First-principles data

formula	theory	remark	result
amorphous La95Hf5 oxynitride with 43% N	r2SCAN+rVV10	a learned potential made the glass	density 6.232 g/cm³; Young's modulus 66.4 GPa; mean coordination of the cations 5.38; mean bond length 2.448 Å; formation energy -2.61 eV/atom
glassy In$_{32.6}$Zn$_{4.4}$Sn$_{3.2}$O$_{59.8}$	r2SCAN+rVV10	a learned potential made the glass	density 6.705 g/cm³; Young's modulus 107 GPa; mean coordination of the cations 5.48; mean bond length 2.139 Å; formation energy -1.75 eV/atom
glassy Si$_{21.1}$Al$_{10.4}$P$_{3.1}$O$_{65.5}$	r²SCAN	a learned potential made the glass	static dielectric constant 4.78
amorphous Al55La31Si14 oxide	a learned potential	-	density 4.094 g/cm³; number density 72.86 atoms/nm³; mean coordination of the cations 5.109
melt-quenched amorphous NiTa (atomic ratio Ni:Ta = 57:43)	r²SCAN	a learned potential made the glass	density 13.39 g/cm³; mean coordination 12.3; mean bond length 2.698 Å; formation energy -0.128 eV/atom
glassy Zn$_{19.1}$In$_{11.2}$Sn$_{11.2}$O$_{58.4}$	r2SCAN with HSE06's shift	a learned potential made the glass	refractive index at 633 nm 2.127
glassy SiBN:H (34 at.% Si, 28 at.% B, 29 at.% N and 9 at.% H, mass density 2.519 g cm⁻³)	r2SCAN+rVV10	a learned potential made the glass	Young's modulus 167 GPa; mean coordination 3.70; mean bond length 1.840 Å; formation energy -0.383 eV/atom; pressure 4.1 GPa
glassy Al$_{36.8}$Y$_{3.2}$O$_{60}$	r2SCAN with HSE06's shift	a learned potential made the glass	calculated Tauc gap 5.78 eV; refractive index at 633 nm 1.695
glassy GeSbS (atomic ratio Ge:Sb:S = 19:49:32)	r2SCAN with HSE06's shift	a learned potential made the glass; this method failed a lab check: Tauc gap, between like materials	calculated Tauc gap 0.370 eV
glassy Hf$_{11.8}$Al$_{10.1}$Ta$_{7.4}$Zr$_{4.4}$O$_{66.2}$	r2SCAN+rVV10	a learned potential made the glass	density 7.112 g/cm³; Young's modulus 128 GPa; mean coordination of the cations 5.77; mean bond length 2.013 Å; formation energy -3.41 eV/atom
amorphous Sn47Zn39In8Ge6 oxide	r2SCAN with HSE06's shift	a learned potential made the glass	refractive index at 633 nm 2.040
glassy Ga$_{38.4}$Zn$_2$O$_{59.6}$	r2SCAN+rVV10	a learned potential made the glass	density 5.317 g/cm³; Young's modulus 116 GPa; mean coordination of the cations 4.62; mean bond length 1.901 Å; formation energy -1.99 eV/atom